DFT results

r2SCAN ΔSCF on r2SCAN+rVV10 geometries gives a surface Hf atom (bonded to 6 O, and to O of the adsorbate; 1.7 Å below the adsorbate-free surface's top heavy atom; one of 3 alike) beside intact adsorbed dicobalt hexacarbonyl tert-butylacetylene on hydroxylated monoclinic HfO2 (-111) facet with 2.3 terminal OH and 2.3 μ-OH groups per nm² (coverage 0.76 per nm²) (remark: its lab check passed, but had no case like this; less sure, as electrons probably drifted into a level that the hole pulls down; less sure for a transition metal in a compound) a XPS chemical shift of Hf 4f7/2 from the substrate component of 0.29 eV and a screening component of the substrate-referenced hafnium 4f7/2 binding-energy shift of 0.07 eV.